Computed values

Task: estimate the GW (G₀W₀@HSE06) result for rhombohedral Li<sub>3</sub>Y<sub>2</sub>P<sub>3</sub> in R-3m (start: HSE06).
Answer: calculated energy band gap 0.6 eV

Task: estimate the r2SCAN+rVV10 result for Fe5Nb2O12 in R3.
Answer: formation energy from the elements -2.1 eV/atom

Task: estimate the AFQMC on the volume (against r2SCAN) result for RbPN2 in Fd-3m.
Answer: auxiliary-field quantum Monte Carlo correction to the volume -1.2 %

Task: estimate the r2SCAN result for trigonal KBaTa<sub>2</sub>S<sub>6</sub> in P-3m1.
Answer: V/N 24 Å3/atom

Task: estimate the PBE result for orthorhombic Mg<sub>6</sub>Pd in Cmcm.
Answer: crystal density 2.84 g/cm³, E<sub>compound</sub> − E<sub>competing</sub> phases -3 meV per atom, atomisation energy per atom 2.06 eV/atom and DOS at E<sub>F</sub> 0.39 per eV per atom

Q: What does a study of an altermagnet's splitting in HSE06 (with r2SCAN's k-mesh correction) give for orthorhombic iron(III) oxide-hydroxide (FeO(OH)) in Fdd2?
A: The HSE06 mean altermagnetic band splitting is 0.096 eV.

Task: estimate the r2SCAN result for GaLaS₅Sr₂ in Fmmm.
Answer: calculated smallest direct gap 2.04 eV

Task: estimate the the learned potential PET-OMATPES, at its own relaxed structure and not DFT's result for Ba6Fe3Ge5Te5 in R-3m.
Answer: MLIP-relaxed volume 32.38 Å3/atom, formation energy ΔE<sub>f</sub> with structures relaxed and evaluated by a machine-learned interatomic potential -1.238 eV/atom and ΔE<sub>MLIP</sub> vs. competing phases (all phases MLIP-relaxed) 33 meV per atom